{"formula": "LiNbCl6", "sg": "R-3", "xc": "PBE", "heat of formation [eV/atom]": -1.54}